Zr/GaS monolayer with one upper-face S monovacancy (one Zr atom, no substrate), adatom site after deposition from below | r2SCAN+rVV10 (remark: this method missed its lab check) | height above the sheet's mid-plane: -3.40 Å